formula & space group & theory & remark & result \\
\hline
tetragonal ordered Hg$_{0.2}$Zn$_{0.8}$Te & I-4 & DFT (PBEsol) & doubtful & average high-frequency dielectric constant 10.20; polarization-averaged long-wavelength refractive index 3.193 \\
tetragonal Cs$_3$AuBr$_2$ & I4/mmm & HSE06 hybrid DFT & - & calculated VBM–CBM gap 3.32 eV \\